1. CaNiGa2 (Cmcm), DFT-r2SCAN optimised structure, a_0 < c_0 < b_0: LAK average Fermi velocity 6.64 ×10⁵ m/s
2. ZrTe3 (P21/m), relaxed using the r2SCAN functional, b the shortest axis and c the longest: GGA-PBEsol (remark: without dispersion, so weakly bound layers or chains may lie too far apart) average Fermi velocity 5.81 ×10⁵ m/s
3. LuNi2Al3 (P6/mmm), cell and coordinates from the r²SCAN meta-GGA: r2SCAN + SOC average Fermi velocity 5.71 ×10⁵ m/s
4. LiPt (P-6m2), r2SCAN structure: GGA-PBEsol average Fermi velocity 9.23 ×10⁵ m/s
5. LaMgGa (P-62m), cell and coordinates from the r²SCAN meta-GGA: r²SCAN average Fermi velocity 3.14 ×10⁵ m/s
6. Ta3Sb (Pm-3n), cell and coordinates from the r²SCAN meta-GGA: HSE average Fermi velocity 4.62 ×10⁵ m/s
7. Td-TaIrTe4, crystal structure from r²SCAN, cell edges a, b, c in order of increasing length: r2SCAN + SOC (remark: without dispersion, so weakly bound layers or chains may lie too far apart; its Fermi surface is small, so slight doping could change this greatly) average Fermi velocity 2.07 ×10⁵ m/s
8. LuAgSi (P-62m), r2SCAN structure: r2SCAN + SOC average Fermi velocity 3.85 ×10⁵ m/s